Calculated properties

Calculations on orthorhombic RbCsSiBrI5 (space group Imm2) (+2.4% biaxial strain in the (001) plane) with r²SCAN (remark: doubtful) yield a reciprocal of the direction-averaged inverse hole effective mass of 0.936 m0.